crystal, symmetry, method, result
PbSn₄Te₅, I4/mmm, r2SCAN, volumetric mass density 6.664 g/cm^3; nearest-neighbor distance averaged over all atoms 3.174 Å; a-axis lattice constant 4.531 Å; unit-cell parameter c 32.04 Å; avg. NN distance at the Te site (6 neighbors) 3.204 Å
Ca4Te3Se, Pm-3m, PBEsol, formation energy per atom -1.7 eV/atom